DFT results

V_Si near the interface of SiO₂ on strain-relaxed Si₀.₇₅Ge₀.₂₅(001), 7.9 Å into the Si0.75Ge0.25 from interface 1, at a site bonded to 1 Ge + 3 Si / HSE06 (remark: one site in one model; the defect moves or rebonds away from this site; this method missed its lab check) / isotropic HFCC (73Ge) of the atom with the largest spin population, charge state -1: -130.8 MHz
Ga dangling bond (backed by three As) with Ge in place of the Ga near the interface of Al2O3 on In0.5Ga0.5As(110), 0.8 Å into the In0.5Ga0.5As from interface 2, the lower (110) face of In0.5Ga0.5As against Al2O3 / HSE06 (remark: one site in one model; this method missed its lab check) / isotropic HFCC (73Ge) of the atom with the largest spin population, charge state +1: -197.6 MHz